Relaxed structures from a DFT study of Ti at the coincidence interface of Cu(111) with two sheets of 2H-MoS2

They can include metastable forms and reference structures, such as a clean host or a free molecule. Learned potentials proposed many of the starting structures, and made any amorphous part.

A periodic cell (Cu113Mo24S48Ti), relaxed in r2SCAN+rVV10 with the first 31 atoms held:
186
Lattice="-10.0695 4.3602 0 1.2587 -10.9005 0 0 0 24.2559" pbc="T T T"
Cu -2.632 -4.004 0.628
Cu -3.869 -6.248 0.667
Cu -1.297 -6.196 0.668
Cu -5.198 -4.065 0.668
Cu -0.071 -3.953 0.667
Cu -3.957 -1.812 0.667
Cu -1.402 -1.752 0.668
Cu 1.121 -10.512 0.813
Cu -2.593 -8.385 0.753
Cu -0.075 -8.361 0.813
Cu -6.429 -6.229 0.761
Cu -7.684 -4.04 0.813
Cu -8.876 -1.82 0.761
Cu -6.446 -1.847 0.753
Cu -7.65 0.378 0.776
Cu -5.177 0.36 0.776
Cu -2.661 0.397 0.761
Cu -6.398 2.511 0.776
Cu -8.927 2.58 0.753
S -2.632 -4.004 22.599
S -2.005 -9.454 22.706
S -7.037 -7.277 22.706
S -3.888 -6.867 22.655
S -0.783 -6.52 22.654
S -8.926 -4.731 22.714
S -5.735 -4.347 22.654
S -7.665 -1.823 22.706
S -4.483 -1.485 22.655
S -1.378 -1.145 22.654
S -9.595 0.699 22.655
S -6.408 1.083 22.722
Cu -2.603 -6.904 2.735
Cu -3.88 -4.749 2.694
Cu -1.365 -4.725 2.695
Cu -5.146 -2.588 2.736
Cu -2.64 -2.561 2.696
Cu -0.135 -2.543 2.737
Cu -1.358 -9.09 2.809
Cu -7.676 -6.91 2.811
Cu -5.132 -6.916 2.765
Cu -0.097 -6.901 2.785
Cu -6.402 -4.755 2.78
Cu -7.662 -2.571 2.811
Cu -8.926 -0.363 2.76
Cu -6.408 -0.391 2.785
Cu -3.892 -0.398 2.756
Cu -1.391 -0.374 2.786
Cu -7.675 1.816 2.787
Cu -5.13 1.807 2.784
Cu -8.923 -4.738 2.855
Cu -3.871 -7.643 4.805
Cu -1.363 -7.638 4.823
Cu -5.136 -5.467 4.803
Cu -2.621 -5.462 4.791
Cu -0.108 -5.453 4.802
Cu -6.388 -3.305 4.825
Cu -3.873 -3.311 4.794
Cu -1.378 -3.301 4.799
Cu -7.665 -1.114 4.819
Cu -5.137 -1.132 4.803
Cu -2.631 -1.137 4.814
Cu -0.121 -1.121 4.828
Cu -3.879 1.047 4.803
Cu -8.933 1.073 4.811
Cu -6.399 1.069 4.808
Cu -7.655 3.253 4.826
Cu -0.115 -9.84 4.857
Cu -7.655 -5.475 4.856
Cu -8.923 -3.284 4.857
Cu -2.616 -8.398 6.845
Cu -7.659 0.335 6.842
Cu -5.134 0.318 6.837
Cu 1.145 -10.575 6.888
Cu -0.111 -8.374 6.894
Cu -6.393 -6.21 6.884
Cu -3.884 -6.192 6.869
Cu -1.347 -6.185 6.875
Cu -7.651 -4.029 6.886
Cu -5.13 -4.034 6.893
Cu -2.621 -4.044 6.925
Cu -0.112 -4.019 6.89
Cu -6.387 -1.86 6.855
Cu -3.876 -1.879 6.877
Cu -1.378 -1.87 6.893
Cu -8.911 -1.832 6.883
Cu -2.628 0.312 6.874
Cu -8.927 2.51 6.867
Cu -6.389 2.52 6.854
Cu -1.331 -9.151 8.909
Cu -5.149 -6.963 8.937
Cu -7.669 -6.944 8.913
Cu -8.902 -4.771 8.914
Cu -6.377 -4.772 8.945
Cu -7.625 -2.592 8.907
Cu -8.911 -0.38 8.928
Cu -6.416 -0.418 8.856
Cu -3.902 -0.431 8.904
Cu -1.384 -0.444 8.934
Cu -5.142 1.745 8.876
Cu -7.662 1.778 8.873
Ti -2.601 -6.938 9.007
Cu -0.056 -6.92 8.96
Cu -3.895 -4.742 9.019
Cu -1.345 -4.715 9.023
Cu -5.139 -2.576 8.953
Cu -2.63 -2.587 9.005
Cu -0.092 -2.567 8.964
Cu -0.081 -9.858 10.911
Cu -7.649 -5.525 10.93
Cu -8.864 -3.322 10.934
Cu -7.644 -1.109 10.903
Cu -6.392 1.027 10.852
Cu -3.876 1.025 10.876
Cu -7.635 3.192 10.918
Cu -5.13 -5.578 11.035
Cu -0.041 -5.469 11.038
Cu -6.433 -3.347 10.98
Cu -5.197 -1.132 10.953
Cu -2.672 -1.094 11.016
Cu -0.102 -1.087 10.98
Cu -8.881 1.099 10.979
Cu -3.834 -7.774 11.081
Cu -1.277 -7.726 11.074
Cu -2.58 -5.536 11.139
Cu -3.933 -3.318 11.073
Cu -1.36 -3.256 11.074
S -3.743 -8.632 13.305
S -0.613 -8.285 13.289
S -8.761 -6.517 13.256
S -5.587 -6.094 13.307
S -7.487 -3.578 13.264
S -9.444 -1.048 13.31
S -6.23 -0.693 13.265
S -3.083 -0.35 13.287
S -8.158 1.849 13.275
S -2.482 -5.725 13.401
S -4.319 -3.237 13.354
S -1.231 -2.899 13.356
Mo -8.974 -4.678 14.85
Mo -2.055 -9.409 14.863
Mo -7.083 -7.215 14.862
Mo -3.945 -6.843 14.92
Mo -0.8 -6.492 14.92
Mo -5.829 -4.305 14.901
Mo -7.721 -1.771 14.859
Mo -4.562 -1.409 14.887
Mo -1.412 -1.049 14.889
Mo -9.607 0.767 14.902
Mo -6.465 1.134 14.855
Mo -2.68 -3.94 14.971
S -3.734 -8.696 16.43
S -0.578 -8.341 16.427
S -8.751 -6.481 16.418
S -7.529 -3.581 16.422
S -6.257 -0.677 16.418
S -3.094 -0.312 16.435
S -8.122 1.873 16.426
S -5.641 -6.127 16.453
S -2.471 -5.781 16.504
S -4.386 -3.203 16.484
S -1.185 -2.838 16.485
S -9.376 -1.051 16.452
S -3.914 -6.929 19.523
S -0.73 -6.565 19.524
S -5.802 -4.37 19.523
S -2.633 -4.003 19.474
S -4.526 -1.433 19.522
S -1.366 -1.075 19.524
S -9.531 0.711 19.521
S -2.008 -9.44 19.552
S -7.049 -7.284 19.551
S -8.927 -4.73 19.565
S -7.653 -1.828 19.551
S -6.409 1.083 19.557
Mo -2.43 -5.815 21.043
Mo -4.303 -3.274 21.042
Mo -1.165 -2.923 21.043
Mo -3.688 -8.724 21.11
Mo -0.54 -8.362 21.115
Mo -8.715 -6.553 21.115
Mo -5.575 -6.181 21.088
Mo -7.452 -3.638 21.114
Mo -9.345 -1.102 21.087
Mo -6.193 -0.73 21.108
Mo -3.048 -0.368 21.088
Mo -8.088 1.802 21.108

A periodic cell (Cu113Mo24S48Ti), relaxed in r2SCAN+rVV10 with the first 31 atoms held:
186
Lattice="-10.0695 4.3602 0 1.2587 -10.9005 0 0 0 24.2559" pbc="T T T"
Cu -2.632 -4.004 0.628
Cu -3.869 -6.248 0.667
Cu -1.297 -6.196 0.668
Cu -5.198 -4.065 0.668
Cu -0.071 -3.953 0.667
Cu -3.957 -1.812 0.667
Cu -1.402 -1.752 0.668
Cu 1.121 -10.512 0.813
Cu -2.593 -8.385 0.753
Cu -0.075 -8.361 0.813
Cu -6.429 -6.229 0.761
Cu -7.684 -4.04 0.813
Cu -8.876 -1.82 0.761
Cu -6.446 -1.847 0.753
Cu -7.65 0.378 0.776
Cu -5.177 0.36 0.776
Cu -2.661 0.397 0.761
Cu -6.398 2.511 0.776
Cu -8.927 2.58 0.753
S -2.632 -4.004 22.599
S -2.005 -9.454 22.706
S -7.037 -7.277 22.706
S -3.888 -6.867 22.655
S -0.783 -6.52 22.654
S -8.926 -4.731 22.714
S -5.735 -4.347 22.654
S -7.665 -1.823 22.706
S -4.483 -1.485 22.655
S -1.378 -1.145 22.654
S -9.595 0.699 22.655
S -6.408 1.083 22.722
Cu -2.614 -6.889 2.734
Cu -3.892 -4.736 2.688
Cu -1.379 -4.709 2.695
Cu -5.16 -2.572 2.737
Cu -2.654 -2.544 2.697
Cu -0.151 -2.526 2.738
Cu -1.372 -9.073 2.809
Cu -7.693 -6.895 2.81
Cu -5.144 -6.899 2.764
Cu -0.11 -6.885 2.784
Cu -8.932 -4.717 2.846
Cu -6.411 -4.739 2.788
Cu -7.675 -2.553 2.813
Cu -6.42 -0.378 2.786
Cu -3.905 -0.377 2.766
Cu -1.406 -0.357 2.786
Cu -8.943 -0.349 2.764
Cu -7.692 1.833 2.777
Cu -5.144 1.822 2.783
Cu -0.131 -9.802 4.841
Cu -3.894 -7.613 4.803
Cu -1.389 -7.608 4.825
Cu -5.153 -5.438 4.813
Cu -2.646 -5.431 4.788
Cu -0.141 -5.427 4.812
Cu -6.413 -3.27 4.833
Cu -3.9 -3.284 4.783
Cu -1.407 -3.265 4.8
Cu -7.687 -1.081 4.825
Cu -5.161 -1.105 4.81
Cu -2.655 -1.102 4.819
Cu -0.155 -1.089 4.83
Cu -8.962 1.104 4.806
Cu -6.435 1.101 4.791
Cu -3.906 1.09 4.818
Cu -7.684 3.284 4.813
Cu -7.682 -5.444 4.851
Cu -8.944 -3.252 4.855
Cu -7.704 0.381 6.843
Cu -5.187 0.376 6.832
Cu -6.44 2.566 6.829
Cu 1.11 -10.527 6.885
Cu -2.654 -8.34 6.86
Cu -0.142 -8.33 6.884
Cu -6.431 -6.163 6.869
Cu -3.905 -6.156 6.869
Cu -1.403 -6.145 6.882
Cu -7.684 -3.983 6.888
Cu -5.16 -3.995 6.899
Cu -2.658 -3.99 6.91
Cu -0.158 -3.969 6.886
Cu -8.951 -1.787 6.881
Cu -6.418 -1.813 6.879
Cu -3.915 -1.842 6.882
Cu -1.422 -1.812 6.919
Cu -2.651 0.371 6.87
Cu -8.975 2.559 6.855
Cu -1.421 -9.029 8.919
Cu -7.695 -6.898 8.901
Cu -5.168 -6.859 8.891
Cu -2.651 -6.865 8.93
Cu -0.133 -6.849 8.924
Cu -8.968 -4.709 8.911
Cu -6.45 -4.726 8.938
Cu -7.705 -2.525 8.915
Cu -6.488 -0.356 8.882
Cu -8.985 -0.3 8.921
Cu -7.712 1.855 8.855
Cu -5.207 1.871 8.861
Cu -3.921 -4.713 9.004
Cu -1.405 -4.707 9
Cu -5.209 -2.57 8.995
Cu -2.654 -2.557 9.034
Cu -0.155 -2.514 8.98
Ti -3.945 -0.358 8.994
Cu -1.392 -0.348 8.972
Cu -6.467 1.128 10.834
Cu -0.198 -9.751 10.944
Cu -3.923 -7.619 10.912
Cu -1.391 -7.6 10.947
Cu -7.723 -5.431 10.916
Cu -8.975 -3.25 10.912
Cu -7.726 -1.059 10.902
Cu -7.69 3.299 10.879
Cu -5.187 -5.487 11.015
Cu -0.092 -5.402 11.015
Cu -6.508 -3.295 11.002
Cu -0.142 -0.997 11.017
Cu -8.918 1.175 10.983
Cu -4.008 1.163 11.032
Cu -2.625 -5.447 11.056
Cu -3.97 -3.254 11.079
Cu -1.378 -3.2 11.081
Cu -5.293 -1.053 11.081
Cu -2.731 -1.011 11.126
S -0.46 -8.494 13.255
S -5.476 -6.262 13.283
S -2.36 -5.899 13.326
S -7.347 -3.743 13.273
S -9.302 -1.211 13.284
S -6.081 -0.878 13.303
S -8.036 1.673 13.265
S -4.839 2.05 13.262
S -9.91 4.199 13.288
S -4.202 -3.383 13.36
S -1.116 -3.045 13.364
S -2.936 -0.543 13.376
Mo -6.33 0.963 14.843
Mo -3.81 -7.027 14.868
Mo -0.673 -6.674 14.877
Mo -8.841 -4.847 14.858
Mo -5.697 -4.475 14.897
Mo -2.557 -4.123 14.948
Mo -7.595 -1.945 14.867
Mo -4.431 -1.585 14.932
Mo -1.277 -1.228 14.941
Mo -9.485 0.594 14.891
Mo -3.167 1.32 14.875
Mo -8.213 3.509 14.853
S -0.443 -8.49 16.422
S -5.492 -6.311 16.427
S -7.394 -3.751 16.428
S -9.271 -1.229 16.433
S -6.145 -0.835 16.432
S -7.995 1.697 16.414
S -4.865 2.046 16.41
S -9.86 4.257 16.438
S -2.346 -5.973 16.458
S -4.25 -3.399 16.492
S -1.063 -3.044 16.494
S -2.963 -0.471 16.479
S -3.909 -6.933 19.522
S -0.728 -6.569 19.524
S -5.799 -4.375 19.523
S -2.629 -4.008 19.475
S -4.523 -1.438 19.522
S -1.362 -1.081 19.522
S -9.526 0.706 19.523
S -2.004 -9.443 19.551
S -7.044 -7.289 19.553
S -8.924 -4.735 19.564
S -7.651 -1.832 19.551
S -6.406 1.079 19.558
Mo -2.427 -5.818 21.043
Mo -4.302 -3.277 21.043
Mo -1.163 -2.924 21.043
Mo -3.685 -8.727 21.109
Mo -0.537 -8.364 21.115
Mo -8.715 -6.556 21.114
Mo -5.571 -6.183 21.087
Mo -7.451 -3.641 21.114
Mo -9.343 -1.106 21.088
Mo -6.191 -0.734 21.109
Mo -3.045 -0.371 21.086
Mo -8.085 1.799 21.11

A periodic cell (Cu113Mo24S48Ti), relaxed in r2SCAN+rVV10 with the first 31 atoms held:
186
Lattice="-10.0695 4.3602 0 1.2587 -10.9005 0 0 0 24.2559" pbc="T T T"
Cu -2.632 -4.004 0.628
Cu -3.869 -6.248 0.667
Cu -1.297 -6.196 0.668
Cu -5.198 -4.065 0.668
Cu -0.071 -3.953 0.667
Cu -3.957 -1.812 0.667
Cu -1.402 -1.752 0.668
Cu 1.121 -10.512 0.813
Cu -2.593 -8.385 0.753
Cu -0.075 -8.361 0.813
Cu -6.429 -6.229 0.761
Cu -7.684 -4.04 0.813
Cu -8.876 -1.82 0.761
Cu -6.446 -1.847 0.753
Cu -7.65 0.378 0.776
Cu -5.177 0.36 0.776
Cu -2.661 0.397 0.761
Cu -6.398 2.511 0.776
Cu -8.927 2.58 0.753
S -2.632 -4.004 22.599
S -2.005 -9.454 22.706
S -7.037 -7.277 22.706
S -3.888 -6.867 22.655
S -0.783 -6.52 22.654
S -8.926 -4.731 22.714
S -5.735 -4.347 22.654
S -7.665 -1.823 22.706
S -4.483 -1.485 22.655
S -1.378 -1.145 22.654
S -9.595 0.699 22.655
S -6.408 1.083 22.722
Cu -2.596 -6.904 2.737
Cu -3.876 -4.744 2.688
Cu -1.359 -4.724 2.695
Cu -5.14 -2.584 2.733
Cu -2.632 -2.558 2.695
Cu -0.127 -2.54 2.739
Cu -1.349 -9.087 2.809
Cu -7.668 -6.91 2.812
Cu -5.123 -6.913 2.766
Cu -0.09 -6.898 2.786
Cu -6.39 -4.756 2.786
Cu -7.654 -2.567 2.808
Cu -8.925 -0.362 2.767
Cu -6.396 -0.387 2.778
Cu -3.883 -0.387 2.763
Cu -1.381 -0.377 2.778
Cu -7.668 1.815 2.787
Cu -5.124 1.811 2.787
Cu -8.912 -4.734 2.852
Cu -0.093 -9.847 4.838
Cu -3.854 -7.636 4.815
Cu -1.349 -7.634 4.826
Cu -5.111 -5.468 4.815
Cu -2.615 -5.454 4.782
Cu -0.107 -5.455 4.819
Cu -6.375 -3.297 4.822
Cu -3.857 -3.302 4.786
Cu -1.361 -3.298 4.798
Cu -7.642 -1.1 4.806
Cu -5.121 -1.127 4.799
Cu -2.612 -1.126 4.809
Cu -0.104 -1.12 4.83
Cu -8.922 1.072 4.817
Cu -6.385 1.072 4.808
Cu -3.86 1.07 4.819
Cu -7.641 3.254 4.823
Cu -7.636 -5.471 4.857
Cu -8.904 -3.277 4.851
Cu -6.36 -1.846 6.849
Cu -7.639 0.344 6.848
Cu -5.107 0.338 6.832
Cu 1.176 -10.575 6.885
Cu -2.587 -8.365 6.876
Cu -0.081 -8.39 6.871
Cu -6.363 -6.206 6.881
Cu -3.85 -6.194 6.892
Cu -1.362 -6.178 6.889
Cu -7.629 -4.017 6.889
Cu -5.101 -4.028 6.879
Cu -2.605 -4.022 6.908
Cu -0.098 -4.028 6.91
Cu -3.849 -1.858 6.864
Cu -1.348 -1.864 6.891
Cu -8.881 -1.819 6.87
Cu -2.599 0.325 6.87
Cu -8.907 2.509 6.871
Cu -6.369 2.523 6.851
Cu -1.341 -9.138 8.918
Cu -7.626 -6.967 8.911
Cu -5.096 -6.938 8.931
Cu -8.847 -4.773 8.918
Cu -6.334 -4.777 8.925
Cu -7.575 -2.563 8.914
Cu -5.08 -2.599 8.923
Cu -6.359 -0.394 8.852
Cu -3.878 -0.416 8.891
Cu -1.354 -0.41 8.927
Cu -7.606 1.799 8.881
Cu -5.104 1.786 8.873
Cu -2.609 -6.945 8.993
Ti -0.062 -6.913 9.005
Cu -3.834 -4.762 9.004
Cu -1.351 -4.71 9.03
Cu -2.598 -2.557 8.993
Cu -0.077 -2.561 8.977
Cu -8.874 -0.33 8.956
Cu -0.05 -9.837 10.901
Cu -7.596 -5.503 10.909
Cu -6.351 -3.329 10.935
Cu -7.585 -1.093 10.913
Cu -5.144 -1.119 10.915
Cu -3.847 1.025 10.896
Cu -6.349 1.052 10.857
Cu -7.599 3.224 10.915
Cu -3.809 -7.748 11.002
Cu -5.1 -5.559 11.022
Cu -8.78 -3.315 11.041
Cu -2.637 -1.091 11.003
Cu -0.073 -1.064 10.984
Cu -8.843 1.129 11.002
Cu -1.246 -7.717 11.102
Cu -2.54 -5.533 11.079
Cu 0.017 -5.459 11.12
Cu -3.89 -3.323 11.051
Cu -1.333 -3.247 11.076
S -3.822 -8.651 13.286
S -0.725 -8.302 13.329
S -5.684 -6.12 13.286
S -7.624 -3.591 13.256
S -4.411 -3.249 13.322
S -6.347 -0.71 13.257
S -3.175 -0.357 13.287
S -0.056 0.003 13.26
S -8.261 1.821 13.285
S -2.565 -5.756 13.363
S 0.526 -5.407 13.361
S -1.312 -2.913 13.358
Mo -6.553 1.12 14.848
Mo 0.989 -9.064 14.86
Mo -7.179 -7.233 14.857
Mo -4.037 -6.862 14.903
Mo -0.903 -6.51 14.937
Mo -5.929 -4.32 14.87
Mo -2.776 -3.967 14.945
Mo 0.364 -3.598 14.929
Mo -7.82 -1.784 14.868
Mo -4.663 -1.426 14.869
Mo -1.51 -1.068 14.892
Mo -3.418 1.476 14.882
S 1.225 -10.866 16.423
S -0.678 -8.36 16.448
S -5.732 -6.134 16.431
S -7.618 -3.606 16.413
S -6.346 -0.69 16.413
S -3.199 -0.34 16.435
S -8.203 1.865 16.431
S -5.097 2.198 16.432
S -2.582 -5.793 16.495
S 0.597 -5.426 16.471
S -4.485 -3.225 16.454
S -1.302 -2.858 16.488
S -3.916 -6.929 19.521
S -0.735 -6.566 19.524
S -5.805 -4.371 19.525
S -2.636 -4.004 19.474
S -4.529 -1.434 19.522
S -1.369 -1.076 19.524
S -9.533 0.71 19.52
S -2.01 -9.441 19.55
S -7.051 -7.284 19.552
S -8.929 -4.731 19.565
S -7.656 -1.828 19.551
S -6.412 1.082 19.559
Mo -2.433 -5.816 21.043
Mo -4.304 -3.274 21.043
Mo -1.166 -2.924 21.042
Mo -3.688 -8.723 21.107
Mo -0.542 -8.364 21.114
Mo -8.717 -6.553 21.116
Mo -5.574 -6.183 21.088
Mo -7.455 -3.638 21.115
Mo -9.347 -1.102 21.086
Mo -6.194 -0.732 21.11
Mo -3.05 -0.367 21.087
Mo -8.091 1.802 21.109

A periodic cell (Cu113Mo24S48Ti), relaxed in r2SCAN+rVV10 with the first 31 atoms held:
186
Lattice="-10.0695 4.3602 0 1.2587 -10.9005 0 0 0 24.2559" pbc="T T T"
Cu -2.632 -4.004 0.628
Cu -3.869 -6.248 0.667
Cu -1.297 -6.196 0.668
Cu -5.198 -4.065 0.668
Cu -0.071 -3.953 0.667
Cu -3.957 -1.812 0.667
Cu -1.402 -1.752 0.668
Cu 1.121 -10.512 0.813
Cu -2.593 -8.385 0.753
Cu -0.075 -8.361 0.813
Cu -6.429 -6.229 0.761
Cu -7.684 -4.04 0.813
Cu -8.876 -1.82 0.761
Cu -6.446 -1.847 0.753
Cu -7.65 0.378 0.776
Cu -5.177 0.36 0.776
Cu -2.661 0.397 0.761
Cu -6.398 2.511 0.776
Cu -8.927 2.58 0.753
S -2.632 -4.004 22.599
S -2.005 -9.454 22.706
S -7.037 -7.277 22.706
S -3.888 -6.867 22.655
S -0.783 -6.52 22.654
S -8.926 -4.731 22.714
S -5.735 -4.347 22.654
S -7.665 -1.823 22.706
S -4.483 -1.485 22.655
S -1.378 -1.145 22.654
S -9.595 0.699 22.655
S -6.408 1.083 22.722
Cu -2.62 -6.894 2.734
Cu -3.899 -4.737 2.697
Cu -1.382 -4.715 2.693
Cu -5.166 -2.577 2.74
Cu -2.664 -2.55 2.698
Cu -0.16 -2.529 2.725
Cu -1.373 -9.077 2.804
Cu -7.694 -6.902 2.81
Cu -5.148 -6.906 2.767
Cu -0.116 -6.891 2.787
Cu -6.416 -4.753 2.781
Cu -7.68 -2.563 2.81
Cu -8.949 -0.358 2.762
Cu -6.425 -0.383 2.785
Cu -3.913 -0.381 2.767
Cu -1.414 -0.365 2.786
Cu -7.692 1.824 2.782
Cu -5.147 1.819 2.785
Cu -8.942 -4.727 2.855
Cu -3.904 -7.621 4.811
Cu -1.398 -7.619 4.825
Cu -5.163 -5.453 4.819
Cu -2.656 -5.441 4.789
Cu -0.152 -5.44 4.815
Cu -6.425 -3.299 4.819
Cu -3.917 -3.284 4.804
Cu -1.42 -3.275 4.789
Cu -7.701 -1.097 4.815
Cu -5.173 -1.114 4.813
Cu -2.675 -1.114 4.824
Cu -0.162 -1.102 4.821
Cu -8.982 1.096 4.786
Cu -6.434 1.087 4.803
Cu -3.907 1.086 4.811
Cu -7.691 3.268 4.819
Cu -0.154 -9.824 4.854
Cu -7.691 -5.459 4.855
Cu -8.955 -3.267 4.858
Cu -7.728 0.371 6.819
Cu -5.175 0.357 6.838
Cu -8.99 2.541 6.848
Cu -6.444 2.541 6.847
Cu 1.088 -10.551 6.882
Cu -0.16 -8.353 6.886
Cu -2.666 -8.345 6.862
Cu -6.441 -6.187 6.88
Cu -3.923 -6.168 6.883
Cu -1.419 -6.159 6.882
Cu -7.702 -4.015 6.892
Cu -5.178 -4.012 6.907
Cu -2.682 -3.994 6.908
Cu -0.181 -3.987 6.872
Cu -6.445 -1.855 6.854
Cu -8.963 -1.807 6.886
Cu -3.947 -1.835 6.917
Cu -1.44 -1.83 6.892
Cu -2.682 0.35 6.887
Cu -1.443 -9.09 8.912
Cu -7.725 -6.889 8.897
Cu -5.178 -6.903 8.917
Cu -2.661 -6.888 8.943
Cu -0.182 -6.881 8.924
Cu -9.009 -4.745 8.912
Cu -7.739 -2.586 8.93
Cu -0.186 -2.519 8.946
Ti -6.473 -0.377 8.936
Cu -1.436 -0.386 8.949
Cu -9.028 -0.343 8.91
Cu -5.203 1.846 8.882
Cu -7.747 1.85 8.86
Cu -3.939 -4.752 9.013
Cu -6.453 -4.745 8.958
Cu -1.451 -4.689 8.984
Cu -5.194 -2.591 9.009
Cu -2.702 -2.553 9.02
Cu -3.931 -0.382 8.958
Cu -0.208 -9.789 10.934
Cu -7.745 -5.47 10.933
Cu -9.017 -3.292 10.915
Cu -8.965 1.147 10.93
Cu -4.015 1.088 10.925
Cu -7.721 3.274 10.886
Cu -3.932 -7.668 10.952
Cu -1.417 -7.651 10.954
Cu -5.209 -5.512 11.038
Cu -0.156 -5.429 10.985
Cu -6.538 -3.305 11.021
Cu -7.807 -1.086 10.989
Cu -0.174 -1.033 10.982
Cu -6.517 1.118 10.961
Cu -2.651 -5.478 11.057
Cu -3.981 -3.286 11.088
Cu -1.41 -3.219 11.063
Cu -5.308 -1.091 11.088
Cu -2.739 -1.043 11.051
S -0.416 -8.4 13.245
S -3.547 -8.752 13.258
S -8.59 -6.601 13.258
S -5.424 -6.17 13.304
S -2.32 -5.823 13.326
S -7.284 -3.656 13.284
S -1.07 -2.971 13.337
S -9.23 -1.129 13.266
S -6.011 -0.8 13.342
S -2.913 -0.451 13.322
S -7.969 1.769 13.256
S -4.16 -3.307 13.373
Mo -6.905 -7.302 14.85
Mo -8.792 -4.762 14.846
Mo -1.868 -9.492 14.862
Mo -3.764 -6.943 14.881
Mo -0.619 -6.587 14.864
Mo -5.648 -4.391 14.916
Mo -2.506 -4.042 14.94
Mo -7.534 -1.858 14.877
Mo -4.372 -1.502 14.942
Mo -1.236 -1.136 14.895
Mo -9.431 0.682 14.87
Mo -6.273 1.045 14.854
S -3.551 -8.772 16.416
S -0.398 -8.405 16.408
S -8.569 -6.564 16.415
S -5.45 -6.232 16.44
S -7.355 -3.67 16.435
S -9.223 -1.136 16.421
S -7.952 1.781 16.406
S -2.287 -5.886 16.455
S -4.188 -3.317 16.502
S -1.011 -2.944 16.464
S -6.085 -0.752 16.45
S -2.898 -0.38 16.459
S -3.907 -6.931 19.521
S -0.726 -6.567 19.524
S -5.797 -4.373 19.522
S -2.627 -4.007 19.475
S -4.521 -1.436 19.52
S -1.361 -1.079 19.524
S -9.525 0.708 19.521
S -2.003 -9.442 19.55
S -7.044 -7.287 19.551
S -8.922 -4.733 19.565
S -7.65 -1.83 19.551
S -6.405 1.082 19.558
Mo -2.427 -5.818 21.044
Mo -4.301 -3.274 21.042
Mo -1.16 -2.925 21.044
Mo -3.684 -8.724 21.109
Mo -0.537 -8.364 21.115
Mo -8.712 -6.554 21.115
Mo -5.571 -6.182 21.087
Mo -7.45 -3.64 21.114
Mo -9.342 -1.103 21.087
Mo -6.188 -0.733 21.107
Mo -3.046 -0.369 21.087
Mo -8.085 1.801 21.109
